GAM predicts that MnFe4Co(11-20) surface in P3m1 (7.3 Å thick film) (remark: doubtful: it includes the strain energy of another functional's geometry) has a surface formation energy of 1.12 J m⁻². HISS predicts that the (100) surface of BaMg2O3 in Immm (5.3 Å film) (remark: doubtful: it includes the strain energy of another functional's geometry) has a surface formation energy of 1.46 J m⁻². SOGGA predicts that NiCuAl2(11-20) surface in R3m (4.1 Å thick film) (remark: doubtful: it includes the strain energy of another functional's geometry) has a surface formation energy of 1.70 J m⁻². HISS+SOC predicts that Nb2Co(101) surface in I4/mcm (7.7 Å thick film) (remark: doubtful: it includes the strain energy of another functional's geometry) has a surface formation energy of 2.88 J m⁻². DFT-HSE06 gives Cu2ZrSSeTe(001) surface in C2/m (14.0 Å thick film) a surface formation energy of 0.32 J m⁻². DFT-r2SCAN gives WCo5(10-10) surface in P-62m (15.1 Å thick film) (remark: doubtful) a surface formation energy of 2.69 J m⁻². DFT-r2SCAN gives the (001) surface of Sc5Sb4Te in I4/m (11.6 Å film) a surface formation energy of 0.53 J m⁻². mBEEF predicts that the (110) surface of Ni4Si in I4/m (11.5 Å film) (remark: doubtful: it includes the strain energy of another functional's geometry) has a surface formation energy of 2.48 J m⁻². HSE12s gives Y6PdBi2(10-10) surface in P-62m (14.5 Å thick film) (remark: doubtful: it includes the strain energy of another functional's geometry) a surface formation energy of 0.80 J m⁻². r²SCAN+rVV10 predicts that the (001) surface of Hf4NbN4 in I4/m (6.8 Å film) (remark: doubtful: it includes the strain energy of another functional's geometry) has a surface formation energy of 2.06 J m⁻². DFT-r2SCAN gives Mg4Sc5Rh(110) surface in P4/mmm (9.2 Å thick film) a surface formation energy of 1.17 J m⁻². DFT-PBEsol predicts that La2Pd2SiAs(11-20) surface in P-6m2 (8.6 Å thick film) has a surface formation energy of 1.37 J m⁻². DFT-HSE06 predicts that the (001) surface of Ru2Ni in Cmcm (4.2 Å film) (remark: doubtful: it includes the strain energy of another functional's geometry) has a surface formation energy of 2.53 J m⁻². HISS gives ordered Mg0.25Cd0.5Zn0.25S(11-20) surface in R3m (6.0 Å thick film) (remark: doubtful: it includes the strain energy of another functional's geometry) a surface formation energy of 0.52 J m⁻². DFT-r2SCAN gives Mn3Co2(110) surface in C2/m (8.8 Å thick film) (remark: doubtful: it includes the strain energy of another functional's geometry) a surface formation energy of 3.58 J m⁻². DFT-PBEsol gives Pd2Ag5(001) surface in C2/c (7.3 Å thick film) a surface formation energy of 1.45 J m⁻². PET-OMat-S (machine-learned potential) predicts that Mn3Sn(0001) surface in P63/mmc (8.5 Å thick film) has a surface formation energy of 1.38 J m⁻². DFT (LDA) predicts that the (0001) surface of CaMg3 in P63/mmc (10.6 Å film) (remark: doubtful: it includes the strain energy of another functional's geometry) has a surface formation energy of 0.69 J m⁻². HISS predicts that ordered Mg0.4Cd0.6Se0.6Te0.4(11-20) surface in R3m (8.8 Å thick film) (remark: doubtful: it includes the strain energy of another functional's geometry) has a surface formation energy of 0.33 J m⁻². MACE-MPA-0 (machine-learned potential) gives the (100) surface of NbIr8 in I4/mmm (8.2 Å film) a surface formation energy of 2.81 J m⁻². BLYP predicts that Sc3Au2Cu(110) surface in P4/mmm (11.7 Å thick film) (remark: doubtful: it includes the strain energy of another functional's geometry) has a surface formation energy of 1.04 J m⁻². DFT (LDA) predicts that Zn3S2Te(010) surface in Imm2 (11.9 Å thick film) (remark: doubtful: it includes the strain energy of another functional's geometry) has a surface formation energy of 0.59 J m⁻². EAM (force field) predicts that Ta2WCu(110) surface in P4/mmm (6.9 Å thick film) has a surface formation energy of 2.16 J m⁻². DFT-r2SCAN gives the (10-10) surface of Nb2ZnAl3 in P63/mmc (13.3 Å film) a surface formation energy of 2.01 J m⁻².